ThNF (R$\bar{3}$m) by SevenNet-0 (machine-learned potential) → E$_{form}$ -2.86 eV/atom
C10H8I2N2Ni (C2/c) by HISS+SOC (remark: doubtful) → CBM effective mass 3.57 mₑ
TaZrSe$_{2}$ (P6$_{3}$/mmc) by HSE06 → calculated band gap 0.00 eV
Nb$_{8}$Re (I4/mmm), under 8 GPa pressure by PBEsol → atomic volume 16.5 Å³ per atom
Na$_{6}$Si$_{2}$O$_{7}$ (P2/c) by optB88-vdW → calculated band gap 3.41 eV
VRuCoGa (F-43m) by SevenNet-l3i5 (machine-learned potential) → K$_{0}$ 216 GPa
Cu$_{2}$CdGeSe$_{2}$Te$_{2}$ (Fmm2) by r2SCAN → E$_{form}$ -0.31 eV/atom
Ca$_{3}$LuNP$_{2}$ (Immm) by r2SCAN → directionally averaged hole effective mass (harmonic mean) 0.267 mₑ
Sr$_{3}$ZnS$_{4}$ (P4/mmm) by r2SCAN → atomic volume 25.3 Å³ per atom
Pd$_{4}$CuIn (C2/m) by r2SCAN → atomic volume 15.2 Å³ per atom
LaCoGe$_{6}$ (P4/mmm) by PET-OMat-S (machine-learned potential) (remark: doubtful: the cell is unstable against strain in DFT) → elastic stiffness c44 2.96 GPa, ν$_{H}$ 0.449
NbGe$_{2}$ (I4/mmm), biaxial ε$_{∥}$ = +0.75%, (001) plane by r2SCAN → atomic volume 16.5 Å³ per atom
InN (P4$_{2}$/mnm), biaxial ε$_{∥}$ = -1%, (001) plane by TM → strain-induced change in total energy 1.405 meV per atom, half-trace of the in-plane stress tensor (compression negative) -1.145 GPa
HfZrMoSe$_{6}$ (P312) by PBEsol+DMFT → maximum dynamically screened moment of a d shell in the paramagnetic state 1.533 μ_B, instantaneous d-shell moment (maximum over sites) 2.266 μ_B
In$_{5}$BAs$_{6}$ (Pm), biaxial ε$_{∥}$ = +2%, (001) plane by r2SCAN → cell parameter a 7.391 angstrom, cell length b 4.253 angstrom, length of lattice vector c 10.12 angstrom, ρ 5.399 g/cm3, mean nearest-neighbour distance 2.473 angstrom, shortest In–neighbor distance in the first coordination shell 2.598 angstrom
PtPd$_{2}$Au (P4/mmm), +3% (001) biaxial strain, out-of-plane dimension fixed by HSE06 → calculated band gap 0.00 eV
TaNb$_{2}$S$_{3}$Se$_{3}$ (P3m1) by r²SCAN+rVV10 (remark: doubtful: it includes the strain energy of another functional's geometry) → E$_{form}$ -1.07 eV/atom
W$_{2}$Mn$_{4}$GeSi (P4/mmm) by PET-OMat-S (machine-learned potential) → G$_{VRH}$ 105.4 GPa, aggregate Young's modulus Y (VRH) 278.1 GPa, elastic stiffness c11 396.5 GPa, elastic stiffness c12 198.7 GPa, elastic stiffness c13 165.0 GPa, elastic stiffness c33 455.6 GPa
KB$_{2}$AsO$_{6}$ (R$\bar{3}$) by HSE06 → ρ 3.314 g/cm3, mean nearest-neighbour distance 1.557 angstrom, cell parameter a 4.686 angstrom, length of lattice vector c 18.31 angstrom, mean distance d$_{avg}$ of the 6 nearest atoms from the As site 1.823 angstrom
Li$_{2}$NbF$_{6}$ (P312) by PBEsol+DMFT → maximum dynamically screened moment of a d shell in the paramagnetic state 0.933 μ_B, instantaneous d-shell moment (maximum over sites) 1.336 μ_B
Fe$_{7}$Pt (Pmmm) by PBEsol → density of states within about 0.2 eV of the Fermi energy 0.838 states/eV per atom, near-E$_{F}$ spin polarization -6.05 %, largest atomic spin magnetic moment 2.708 μ_B, magnetocrystalline anisotropy energy (MAE, easy axis positive) 0.011 meV per atom, MAE density (easy axis if positive) 0.152 MJ/m³, orbital contribution to the magnetic moment of the most magnetic element 0.054 μ_B
TeSe$_{3}$O$_{8}$ (Pm) by DD-r²SCANH → calculated minimum direct band gap 5.648 eV, median of the optical transition energies 9.089 eV
Ti$_{4}$CuNi (P4/mmm), under 2 GPa pressure by r²SCAN+rVV10 → density of states within about 0.2 eV of the Fermi energy 0.609 states/eV per atom
Ta2Co3Al3 (P4mm) by MACE-MPA-0 (machine-learned potential) → lowest zone-centre optic mode frequency (negative when imaginary) 104.5 cm⁻¹
Sr$_{2}$Rh$_{4}$NiSb$_{3}$ (P$\bar{4}$m2) by PBEsol → density of states within about 0.2 eV of the Fermi energy 0.817 states/eV per atom, near-E$_{F}$ spin polarization -6.64 %, largest atomic spin magnetic moment 0.387 μ_B
CaIr$_{2}$In$_{2}$ (P2$_{1}$/m) by PBEsol → ρ 10.09 g/cm3, mean nearest-neighbour distance 2.674 angstrom, cell parameter a 4.573 angstrom, cell length b 4.307 angstrom, length of lattice vector c 10.99 angstrom, conventional unit-cell parameter β 96.02 deg
Pb2Nb2O7 (C2/m) by HSE06 → ρ 5.934 g/cm3, mean nearest-neighbour distance 1.962 angstrom, cell parameter a 6.769 angstrom, cell length b 10.37 angstrom, length of lattice vector c 5.814 angstrom, conventional unit-cell parameter β 102.4 deg
Sr2Pt3AuGa4 (P-4m2) by LDA (remark: doubtful) → density of states within about 0.2 eV of the Fermi energy 0.490 states/eV per atom
Ni$_{8}$PdAuSn$_{2}$ (P$\bar{1}$) by r2SCAN → atomic volume 12.9 Å³ per atom
Ta3Nb4Rh6 (R-3m) by PBEsol → E$_{form}$ -0.43 eV/atom
ScGa2AlN4 (Pm), at 6 GPa by PET-OMAD-S+D3(BJ) (machine-learned potential) → atomic volume 11.2 Å³ per atom
V4Fe5Ga (P4/mmm) by PET-OMat-S (machine-learned potential) → atomic volume 11.9 Å³ per atom